Computed values

Crystal	Space group	Theory	Remark	Computed band gap [eV]	experiment
ErNi2ScO5	P2/c	HSE	4f levels left out	4.53	-
Sr4CoFeN4	Cm	r²SCAN	-	0.88	-
CaBe(CO3)2	Pc	HSE	-	7.31	-
orthorhombic bismuth triselenide	Pnma	an optimally tuned hybrid with spin-orbit coupling	-	0.94	Bi2Se3 (tetradymite, R-3m): band gap 0.27 eV (298 K)
CrSeI	P3m1	r2SCAN+rVV10	-	0.48	-
ordered Be2GaGe1.5Si0.5N5	C2	r2SCANh	-	4.52	-
Y2GaP	Cmcm	HSE	-	0.00	-
CuBiSb2	P-3m1	r2SCAN+rVV10	-	0.00	-
BiAl2Se5	P21/c	r2SCAN+rVV10	-	1.53	-
thorium(IV) carbide	P63/mmc	r²SCAN	-	0.00	ThC (Fm-3m): band gap 0 eV (a metal, no gap)
Sc24Ru12Cd5Zn7	P4mm	r2SCAN+rVV10	-	0.00	-
BaMgSn2Se6	P-1	r²SCAN	-	1.34	-
LaHfO2(AsO4)	Pc	r2SCAN+rVV10	-	4.21	-
Rb8Ba6Lu6SnTe7O42	R-3	HSE	-	3.22	-
As2Se3	C2/m	HSE	-	0.47	As2Se3 (amorphous): optical gap 1.76 eV (298 K, Tauc gap)
Ni2Sn3O8	R-3m	r2SCAN+U	-	2.88	-
Cu2IrO4	P2/m	r2SCAN+rVV10	-	0.00	-
Ge2MoO7	P1	r²SCAN	-	2.89	-
Hf4PtAu2Si	Amm2	HSE	-	0.00	-
BiNbReO6	R3	HSE	-	1.36	-
Sr3Ca2O5	C2/m	r²SCAN	-	3.90	-
Ba2Sm2MnFe2ScO11	P21	HSE	4f levels left out	2.77	-
ScNi2Si2	I4/mmm	r²SCAN	-	0.00	-
Ni2ZrCN4	Pmm2	r2SCAN+rVV10	-	0.00	-